{"formula": "AgSb₃", "sg": "R3̄m, No. 166", "xc": "HSE", "electronic density of states near the Fermi level (within about 0.4 eV) [states/eV per atom]": 0.423}